DFT results

Q: What does LAK on r2SCAN geometries give for an O atom (bonded to 2 In and 2 Zn at 1.89 to 2.21 Å) in amorphous indium-zinc oxide (2:1 In:Zn) (quenched, defect-free, sample ID 6) (remark: such values missed their lab check; a learned potential made the glass)?
A: The quadrupole coupling C_Q of ¹⁷O is 2.35 MHz.

Q: What does HSE06-D3(BJ)//r2SCAN+rVV10 give for the reaction N-H* + Ti(NMe2)4 → N-Ti(NMe2)3* + HNMe2 (first ligand exchange) on (10-10) face of AlN with all outermost Al singly NH2-terminated and all outermost N singly H-terminated (cell area 0.93 nm²) (remark: not checked against measurements)?
A: The adsorption energy before reaction (negative if bound) is -0.97 eV and the reaction energy (from the separated reactants to the separated products, at the best site found) is -0.64 eV.

Q: What does RPBE on rescaled r2SCAN geometries give for a free-standing 0.65 nm thick (11-20) film of MoP (P-6m2) (thickness: 4 atomic layers, adsorbate: O (ordered, top side only), coverage: 5.6 atoms/nm²) (remark: this method missed its lab check on elements' work functions)?
A: The work function (mean of the top and bottom faces) is 5.19 eV.

Task: estimate the GGA-PBEsol result for the band of the antisymmetric Ta-N stretch of NH bonded to three Ta (mixed with the skeletal bend at NH bonded to three Ta; the higher in wavenumber of 2 such; 7 modes per cell) on θ-TaN(0001), with a full layer of NH in the places of the next N (0.9 nm² surface cell) (remark: such values missed their lab check in r2SCAN+rVV10; an idealized termination).
Answer: harmonic wavenumber (intensity-weighted mean) 501 cm-1

Task: estimate the r²SCAN result for diffusion of the pair of substitutional S and a vacancy on Al sites along the coincidence interface of Al3Sc(111) with O-terminated α-quartz SiO2(0001) (near-coincidence 3:4 cell, rotated through 30°, SiO2 layer under 1.7% and 1.7% in-plane strain) (remark: this method missed its lab check; an idealized interface; a lower structure may exist).
Answer: migration barrier (along [10-1]) 2.98 eV, migration barrier (along [-12-1]) 2.98 eV, migration barrier in the easiest direction minus the bulk's 1.57 eV and migration barrier in the easiest direction minus the bulk's, plus the segregation energy -2.58 eV

Q: What does harmonic transition-state theory on rev-vdW-DF2 give for the reaction Sc(cyclo[CCHCHCHCH])Cp2* → ScCp2* + cyclo[CCHCHCHCH]* on Al/Sc-terminated Al3Sc(111) (remark: this method missed its lab check on barriers; the surface itself rearranges; an adsorbate's ring lies on the surface, and has nearly left its metal)?
A: The log10 of the forward rate constant in s⁻¹ (200 °C) is 4.3, the log10 of the forward rate constant in s⁻¹ (300 °C) is 5.7 and the log10 of the forward rate constant in s⁻¹ (400 °C) is 6.7.

Q: What does GGA-PBEsol give for a lone molybdenum adatom on a pseudomorphic Ru monolayer film on W(110) (remark: not checked against measurements; a lower route may have been missed; the clean slab's structure differs between functionals; the added element's arrangement is assumed)?
A: The hopping diffusion barrier in the easiest direction is 0.713 eV and the barrier for exchange with a surface atom is 0.736 eV.

Task: estimate the ωB97M-V/C-PCM//B3LYP-D4 result for Hf-O bond breaking by OH⁻(aq) in HfO2 modeled as a Hf(OH)F2-OHf(OH)3 cluster (1 M etchant, +3 explicit H2O, hydrolytic cleavage) (remark: this method missed its lab check; includes the metal's uptake of water; the metal may hold too few waters; forms with a further bridge, which can be much lower, were left out).
Answer: Gibbs energy of the reactant complex relative to the separated reactants (25 °C) -248.0 kJ/mol, Gibbs energy of the transition state relative to the separated reactants (Hf-O breaks, 25 °C) -172.7 kJ/mol and Gibbs energy of the product complex relative to the separated reactants (25 °C) -190.7 kJ/mol

Task: estimate the PBEsol on rescaled r2SCAN geometries result for Br trapped at a vacancy of Os in OsAl (Pm-3m) (Br next to 8 Al and 6 Os, including the vacancy's formation, Br taken from HBr with release of H2, removed Os referred to the pure element) (remark: not checked against measurements).
Answer: solution energy (without zero-point energy) 3.72 eV and solution energy (with zero-point energy from r2SCAN) 3.71 eV

Task: estimate the HSE result for a Si vacancy near the HfO2/Si(001) interface (4.6 Å into the Si from interface 2, the lower (001) face of Si against HfO2, at a site bonded to 4 Si) (remark: one site in one model; this method missed its lab check).
Answer: effective correlation energy U (charge +1) 0.00 eV

Task: estimate the DD-r2SCAN result for a pair made of substitutional Sc on the Si site and a C self-interstitial (Sc_{Si}–C_{i}) in 4H-SiC (Si(k) site, total magnetization 0 μ_B (q = +3) and 1 μ_B (q = +2)) (remark: the same atoms are lower as another defect; one charge is never the lowest (negative U); an unsure charge correction).
Answer: transition level above valence band (+3/+2) 0.35 eV and transition level below conduction band (+3/+2) 3.15 eV

Task: estimate the HSE result for a near-interface V_O–N defect in the m-HfO2(001)/a-SiO2 stack (2.5 Å inside the m-HfO2 layer, measured from interface 1) (remark: one site in one model).
Answer: net spin moment (charge state 0) 1 μB, length of the N atom's shortest bond, to Hf (charge state 0) 2.107 Å, intrinsic atomic orbital (IAO) charge of the N atom (charge state 0) -0.72 e and largest Hirshfeld spin of one atom, on N (charge state 0) 0.60 μB